Formula, System, Theory, Remark, Result
bare m-HfO₂(001) surface, "ordered monolayer of the carboxylic acid C12H22O2 (R-COOH → RCOO* + H*, R = undec-10-enyl, H* on a surface anion)", rev-vdW-DF2, "not checked against measurements; the surface may rebuild to a lower form; a small difference, which magnifies errors; at one density or more, includes a rearrangement of the surface", reaction energy per additional molecule as coverage goes from 2.53 to 3.79 nm⁻² (negative if favourable) -3.0 eV
(111) face of bare rhodium, "ordered monolayer of the phosphonic acid C10H6F17O3P (R-PO(OH)2 → RPO3* + H2, R = 1H,1H,2H,2H-perfluorodecyl)", rev-vdW-DF2, "not checked against measurements; a small difference, which magnifies errors", reaction energy per additional molecule as coverage goes from 2.30 to 2.68 nm⁻² (negative if favourable) -2.0 eV; reaction energy per additional molecule as coverage goes from 2.68 to 3.22 nm⁻² (negative if favourable) -1.7 eV
(111) face of bare nickel, "ordered monolayer of the alkyne C12H5F17 (R-C≡CH → RCC* + ½ H2, R = 1H,1H,2H,2H-perfluorodecyl)", BEEF-vdW on rev-vdW-DF2 geometries, "not checked against measurements; a small difference, which magnifies errors", reaction energy per additional molecule as coverage goes from 2.40 to 2.75 nm⁻² (negative if favourable) -3.1 eV; reaction energy per additional molecule as coverage goes from 2.75 to 3.21 nm⁻² (negative if favourable) -1.2 eV
bare m-ZrO₂(001) surface, "ordered monolayer of the alcohol C10H5F17O (R-OH → RO* + H*, R = 1H,1H,2H,2H-perfluorodecyl, H* on a surface anion)", rev-vdW-DF2, "not checked against measurements; the surface may rebuild to a lower form; a small difference, which magnifies errors", reaction energy per additional molecule as coverage goes from 2.48 to 3.73 nm⁻² (negative if favourable) -2.1 eV